DFT results

YGaPbSi (P4/mmm) was studied in r2SCAN+SOC, where its density of states N(E) averaged over approximately E<sub>F</sub> ± 0.2 eV equals 0.437 states/eV per atom. ScAsSb (P4/nmm) was studied in r2SCAN meta-GGA (remark: doubtful), where its density of states N(E) averaged over approximately E<sub>F</sub> ± 0.2 eV equals 0.625 states/eV per atom.